When Ba2LaGaS5 in Cmc21 is calculated with r²SCAN+rVV10 shifted to the HSE06 gap, the index of refraction along a at a wavelength of 589 nm is 2.44, the refractive index for 589 nm light polarised parallel to the b-axis is 2.37 and the refractive index along the c axis at 589 nm is 2.37.